First-principles data

With r2SCAN + spin-orbit coupling, we obtain for hole transport in KSb4F13 in I4/m (remark: The holes are so heavy that they may hop rather than move in bands, which the calculation assumes) a S (600 K, doping 1e+18 cm⁻³) of 791 μV/K, a S (600 K, doping 1e+19 cm⁻³) of 593 μV/K, a S (600 K, doping 1e+20 cm⁻³) of 395 μV/K and a S (600 K, doping 1e+21 cm⁻³) of 199 μV/K.
Calculations on electrons in ZrTi2Ni4Sb4 in I-42m with HSE06 + spin-orbit coupling yield a S (600 K, doping 1e+18 cm⁻³) of -649 μV/K, a S (600 K, doping 1e+19 cm⁻³) of -454 μV/K, a S (600 K, doping 1e+20 cm⁻³) of -261 μV/K and a S (600 K, doping 1e+21 cm⁻³) of -101 μV/K.